DFT results

Q: What does PBEsol give for Li₂PdZnO₄ (space group P2/m)?
A: The density is 5.570 g/cm³, the mean distance to the nearest neighbour is 2.052 Å, the lattice constant a is 5.081 Å, the lattice constant b is 2.985 Å, the lattice constant c is 5.224 Å and the β of the conventional cell is 110.0 °.